Calculated properties

an O vacancy near the interface of orthorhombic Hf0.5Zr0.5O2(100) on amorphous Al2O3, 1.0 Å into the amorphous Al2O3 from interface 2, at a site bonded to 2 Al + 1 Zr by HISS (remark: one site in one model; shallow levels aren't counted; a lower structure may be missing) -> stable charge with the Fermi level at the VBM of orthorhombic Hf0.5Zr0.5O2 2 e, stable charge with the Fermi level at the CBM of orthorhombic Hf0.5Zr0.5O2 0.00 e
(V_O + N) near the interface of amorphous SiO2 with overlying orthorhombic Hf0.5Zr0.5O2(100), offset 0.7 Å from interface no. 1 toward the interior of the orthorhombic Hf0.5Zr0.5O2 by r2SCAN meta-GGA (remark: one site in one model; shallow levels aren't counted; the defect moves or rebonds away from this site; includes a wider rearrangement of the stack; a more oxidized form may be more stable; its depth differs with its charge) -> stable charge with the Fermi level at the VBM of orthorhombic Hf0.5Zr0.5O2 5 e